compound & case & functional & remark & result \\
\hline
N dangling bond (backed by two Si) with O in place of the N near the interface of SiO2 on Si3N4 & 0.4 Å from interface 1 on the amorphous Si3N4 side & r²SCAN & one site in one model; not checked against measurements & reaction energy of passivation referenced to O2 and N2 molecules (exothermic < 0), Fermi level at amorphous Si3N4 mid-gap -3.61 eV \\
O replacing a dangling-bond N atom whose back-bonds go to two Si and one Al, near an interface of Si3N4 on polar Al0.25Ga0.75N & 1.1 Å inside a-Si3N4, from interface 1, the metal face (0001) of Al0.25Ga0.75N against Si3N4 & HSE & one site in one model; not checked against measurements & E_pass with O2 and N2 molecules, EF at midgap of Al0.25Ga0.75N, negative means exothermic -3.44 eV \\